CaPdGa$_{6}$ [P4/mmm] | r²SCAN (remark: metallic, and in good metals electrons carry most of the heat) | B/G ratio: 2.97 | P-wave velocity V$_{P}$: 4.16 km s⁻¹ | shear sound velocity: 2.01 km s⁻¹ | average elastic wave velocity v$_{m}$: 2.26 km s⁻¹ | Θ$_{D}$: 253 K | minimum lattice thermal conductivity: 0.64 W m-1 K-1
K$_{5}$PdAuO$_{2}$ [P4/mmm] | r2SCAN+rVV10 shifted to the HSE06 gap | calculated optical absorption onset relative to E$_{g}$: 0.07 eV | direct absorption onset at α = 10 μm⁻¹: 1.50 eV | α$_{direct}$ at λ = 589 nm: 4.4 per μm | maximum theoretical PV efficiency for a 0.5-micrometer-thick absorber (direct absorption only): 29.7 %
stannite Cu$_{2}$ZnSiTe$_{4}$ | r2SCAN+rVV10 | modulus of rigidity: 28.0 GPa | Young's modulus of elasticity: 72.6 GPa | Poisson ratio: 0.30 | ρ$_{calc}$: 5.80 g cm⁻³ | bulk modulus −V(∂P/∂V): 59.8 GPa | A$_{U}$: 0.72 [experiment: density 5.77 g/cm³ (stannite, 300 K, X-ray)]
Ba$_{3}$SrY$_{2}$Sb$_{2}$O$_{12}$ [R3] | r²SCAN | V/N: 15 Å³/atom
cubic perovskite BaZrO$_{3}$ | r2SCAN shifted to the HSE06 gap | direct absorption onset at α = 10 μm⁻¹: 5.55 eV | α$_{direct}$ at λ = 589 nm: 0.00 per μm | maximum theoretical PV efficiency for a 0.5-micrometer-thick absorber (direct absorption only): 0.0 %
KIn$_{5}$I$_{6}$ [C2/m] | r2SCAN+rVV10 | average Bader volume of K: 22.4 Å3 | average Bader volume of In: 32.4 Å3 | average Bader volume of I: 51.8 Å3
Ag$_{2}$CdSiSe$_{3}$S [Cm] | r2SCAN + SOC | magnitude of the valence-band spin splitting: 25 meV | α (VB spin splitting): 0.16 eV Å | conduction-electron spin splitting: 1 meV | conduction band spin splitting parameter α$_{c}$: 0.13 eV Å
La$_{3}$CoAl$_{3}$Ge$_{2}$ [P$\bar{6}$2m] | r²SCAN | per-atom electron population of the occupied La(5d) states: 2.3 | occupied La 5d band center relative to the Fermi level: -2.36 eV | per-atom electron population of the occupied La(4f) states: 0.2 | occupied La 4f band center relative to the Fermi level: -1.68 eV | per-atom electron population of the occupied Co(3d) states: 7.8 | occupied Co 3d band center relative to the Fermi level: -1.81 eV
Ti3VSb2(PO4)6 [R3] | HSE | calculated bandgap: 1.0 eV
Sr$_{3}$CuRhO$_{6}$ [C2/c] | HSE | calculated direct gap E$_{g}$^dir: 1.65 eV
AgPdO2 [C2/m] | r²SCAN | rate of change of the band gap with pressure: -46.4 meV/GPa | calculated V(dE_g/dV): 2.19 eV | calculated hydrostatic deformation potential of the lowest direct gap (dE/d ln V): -1.00 eV | bulk modulus −V(∂P/∂V): 47.2 GPa
Ga$_{2}$GeCl$_{8}$ [C2/m] | r2SCAN+rVV10 | per-atom electron population of the occupied Cl(3p) states: 5.3 | occupied Cl 3p band center relative to the valence band maximum: -2.22 eV
Ag3TaF8 [C222] | r2SCAN + SOC | magnitude of the valence-band spin splitting: 15 meV | conduction-electron spin splitting: 0.00 meV
Np$_{2}$O$_{2}$Se [P$\bar{3}$m1] | HSE | calculated bandgap: 2.0 eV
LaAu5Ge2 [Immm] | r²SCAN | per-atom electron population of the occupied La(5d) states: 2.0 | occupied La 5d band center relative to the Fermi level: -2.90 eV | per-atom electron population of the occupied La(4f) states: 0.2 | occupied La 4f band center relative to the Fermi level: -2.07 eV | per-atom electron population of the occupied Au(5d) states: 9.6 | occupied Au 5d band center relative to the Fermi level: -4.83 eV
AuBr2 [P-1] | r2SCAN+rVV10 | V/N: 28 Å³/atom
Sc$_{2}$NiRh$_{3}$ [R$\bar{3}$m] | r²SCAN | lightness in the CIE L*a*b* color space: 86 | a*: 0.00 | colour coordinate b*: 2 | metric chroma C*$_{ab}$: 2
PbCuScSeS$_{2}$ [Cmcm] | r²SCAN | electron m* (∥ a): 0.46 m_0 | m$_{e}$*[010]: 0.70 m_0 | c-axis electron effective mass: 0.81 m_0
CaMg3Ga4 [P4/mmm] | r²SCAN | V/N: 20 Å³/atom
MgV$_{4}$O$_{8}$ [Pm] | r2SCAN+U | electron density-of-states effective mass: 11 m_0 | 300 K effective density of conduction-band states N$_{C}$: 8.6e+20 cm⁻³ | CB1–CB2 separation within the CBM spin channel: 0.00 eV | absolute energy difference between the majority- and minority-spin conduction band edges: 0.94 eV | effective mass (holes): 2.5 m_0 | hole DOS effective mass: 2.6 m_0
Ba$_{2}$In$_{2}$As$_{2}$P [C2/m] | r2SCAN+rVV10 | imaginary dielectric function ε$_{2}$ (interband only) at 0.5 eV: 5.1 | imaginary dielectric function ε$_{2}$ (interband only) at 0.75 eV: 5.4 | imaginary dielectric function ε$_{2}$ (interband only) at 1 eV: 7.0 | imaginary dielectric function ε$_{2}$ (interband only) at 1.25 eV: 5.3 | imaginary dielectric function ε$_{2}$ (interband only) at 1.5 eV: 3.9 | imaginary dielectric function ε$_{2}$ (interband only) at 2 eV: 5.5
DyRu2Si2 [I4/mmm] | r²SCAN | Re ε$_{r}$ at 633 nm wavelength: 5.7 | imaginary part of the dielectric constant at a wavelength of 633 nm: 15
Sc$_{2}$NiAl [P4/mmm] | r²SCAN | EFG tensor eigenvalue V$_{zz}$ for Sc: 0.85 ×10²¹ V/m² | quadrupole asymmetry parameter for scandium: 0.00 | absolute value of eQV_zz/h at the scandium nucleus: 4.54 MHz | position of the highest-frequency peak in the scandium NQR spectrum: 0.972 MHz | EFG tensor eigenvalue V$_{zz}$ for Ni: -0.11 ×10²¹ V/m² | quadrupole asymmetry parameter for nickel: 0.00
La$_{3}$Mg$_{3}$Pt$_{2}$Cu [P$\bar{6}$2m] | r²SCAN | first-neighbor distance r(Mg–Cu): 2.75 Å | first-neighbor distance r(Mg–Pt): 3.02 Å | first-neighbor distance r(La–Pt): 3.10 Å
LaCo$_{3}$Cr$_{4}$O$_{12}$ [Im$\bar{3}$] | r2SCAN+U | mean local plus induced spin moment per Co atom: 2 μ_B | mean local plus induced spin moment per Cr atom: 3 μ_B
Ba4La2RuSbO12 [C2/m] | r²SCAN | mean local plus induced spin moment per Ru atom: 3 μ_B
Tl$_{4}$PaNp$_{3}$O$_{12}$ [C2/m] | r²SCAN | ρ$_{calc}$: 9.93 g cm⁻³
CrPSe$_{2}$S$_{2}$ [C2/m] | r2SCAN+rVV10 | rate of change of the band gap with pressure: -72.9 meV/GPa | calculated V(dE_g/dV): 1.68 eV | calculated hydrostatic deformation potential of the lowest direct gap (dE/d ln V): 1.68 eV | d ln μ/d ln V of the magnetic moment μ: 0.14 | bulk modulus −V(∂P/∂V): 23.0 GPa
(NH4)2Si(NH3)S3·2NH3 [P-1] | r2SCAN+rVV10 shifted to the HSE06 gap | direct absorption onset at α = 1 μm⁻¹: 5.31 eV | calculated optical absorption onset relative to E$_{g}$: 0.62 eV | direct absorption onset at α = 10 μm⁻¹: 5.63 eV | α$_{direct}$ at λ = 589 nm: 0.00 per μm | maximum theoretical PV efficiency for a 0.5-micrometer-thick absorber (direct absorption only): 0.0 %
SrIrGe [P$\bar{6}$m2] | r²SCAN | absorption cross section per unit volume of a small sphere in water from 400 to 700 nm: 17 μm²/μm³ | absorption cross section per unit volume of a small sphere in water from 700 to 1350 nm: 6.4 μm²/μm³
Ca$_{2}$Zn$_{6}$Ga [P$\bar{3}$m1] | r²SCAN | smallest zinc–zinc separation d$_{min}$: 2.55 Å | first-neighbor distance r(Zn–Ga): 2.69 Å | first-neighbor distance r(Ca–Zn): 3.08 Å
Y$_{3}$NTe$_{3}$ [P2$_{1}$/c] | r2SCAN+rVV10 | electron density-of-states effective mass: 1.8 m_0 | 300 K effective density of conduction-band states N$_{C}$: 6e+19 cm⁻³ | gap to the next-higher conduction band: 0.09 eV | effective mass (holes): 0.47 m_0 | hole DOS effective mass: 0.55 m_0 | valence band effective density of states N$_{v}$ at room temperature: 1e+19 cm⁻³